* monoclinic MoYN3 [P2_1/m], (010) surface, 7.3 Å film: optB86b-vdW (remark: doubtful: it includes the strain energy of another functional's geometry) surface formation energy 1.33 J m-2
* orthorhombic Sn4Co [Ccce], (110) surface, 5.4 Å film: HSE06 (remark: doubtful: it includes the strain energy of another functional's geometry) surface formation energy 0.52 J m-2
* orthorhombic RhIr [Pmmn], neutral Ir vacancy defect, 32-atom cell: mBEEF density of electronic states g(E) within roughly 0.4 eV on either side of the Fermi level 1.079 states/eV per atom
* K2HfPoO6 [Fm-3m], Ta substituting for Hf, 1 in 4: r2SCAN computed largest gap near EF 1.693 eV, computed HOMO-LUMO energy gap ΔEHL 0.000 eV